Simulation summary

1. CaMnCoGe2 in I-4m2: PBEsol resistivity at 300 K with current parallel to a 30 μΩ-cm, electrical resistivity along the c axis at 300 K 23 μΩ-cm
2. SrCaMgBi2 in Cmc2_1: r2SCAN and r2SCAN+rVV10 optical dielectric constant 10.7, ε_0 − ε_∞ 7.54, index of refraction (n) 3.27, optical birefringence 0.030, R (below E_g) 0.282, electronic polarizability α_e 29.7 Å³ per formula unit
3. MnSi(BO3)2 in R-3, T = 600 K: r2SCAN+U phonon frequency at which cumulative κ_lat reaches 50% of the total 123 cm^-1, phonon frequency at which cumulative κ_lat reaches 90% of the total 467 cm^-1
4. AgInTe2 in Pna2_1: HSE06 with spin–orbit coupling intrinsic carrier concentration at 600 K 2.3e+15 per cm³, intrinsic carrier concentration at 900 K 7.6e+16 per cm³
5. NiV(PO4)2 in P2_1/m, T = 300 K: r2SCAN+U median MFP of heat-carrying phonons 61 nm, median v_g of heat-carrying phonons 3.6 km s⁻¹, median relaxation time τ of the heat carriers 16 ps
6. ZnScRhO4 in Imma, T = 300 K: r²SCAN median MFP of heat-carrying phonons 140 nm, median v_g of heat-carrying phonons 3.1 km s⁻¹, median relaxation time τ of the heat carriers 36 ps
7. MgPd5P in P4/mmm: r²SCAN T_c using a Morel–Anderson pseudopotential μ* of 0.10 0.00 K, T_c using a Morel–Anderson pseudopotential μ* of 0.16 0.00 K
8. Ca2ZnMoO6 in P2_1/c, T = 600 K: r²SCAN phonon frequency at which cumulative κ_lat reaches 50% of the total 78 cm^-1, phonon frequency at which cumulative κ_lat reaches 90% of the total 275 cm^-1